{"compound": "Sr2CaAu2", "space_group": "P4/mbm", "method": "BLYP", "DOS within ~0.2 eV of E_F [states/eV per atom]": 0.593}
{"compound": "Zr2AuB2", "space_group": "Cmmm", "method": "r2SCAN", "DOS within ~0.2 eV of E_F [states/eV per atom]": 0.467}